1. RhCo (P4mm), (1 1 0) facet, film thickness 7.4 Å: r2SCAN density of states within about 0.2 eV of the Fermi level 0.975 states/eV per atom, spin polarisation near the Fermi level -49.84 %, largest spin moment on one atom 2.193 μB
2. hexagonal gallium sesquisulfide (P61), As substituting for S (As_S) (site 1 of 3), substituted fraction x = 1/18: PBEsol (remark: doubtful) substitution energy 1.8 eV
3. Sb4S2SeTe3 (P1), Cl substituting for Se (Cl_Se), substituted fraction x = 1/4: rVV10 lattice constant a 4.238 Å, lattice constant b 7.348 Å, lattice constant c 10.10 Å, mean distance from the doped site to its 6 nearest neighbours 3.239 Å, change in volume per atom 1.492 %
4. Mg6InGa5 (C2/m), (0 1 0) facet, film thickness 19.3 Å: HSE06 computed band gap 0.0 eV
5. YbPt2B (P6222), neutral Yb vacancy (V_Yb), 36-atom supercell: r2SCAN mean outward shift of the defect site's first shell of neighbours -0.026 Å, largest shift of a host atom 0.128 Å
6. stannite-type CZGS, Sn substituting for S (Sn_S), substituted fraction x = 1/16: r2SCAN lattice constant a 5.312 Å, lattice constant c 10.76 Å, mean distance from the doped site to its 4 nearest neighbours 2.581 Å, change in volume per atom 2.467 %
7. ZrAuCu (P-6m2), (11-20) surface, 8.9 Å film: PBEsol surface energy 2.1 J/m2
8. InGa3As2Sb2 (Pmm2), neutral Sb vacancy (V_Sb) (next to 2 Ga and 2 In), relative to the pure elements, supercell of 32 atoms: PBEsol defect formation energy 1.8 eV